{"formula": "CoAu", "sg": "P4/nmm", "xc": "PBEsol+SOC", "net spin moment [Bohr magnetons per atom]": 0.83}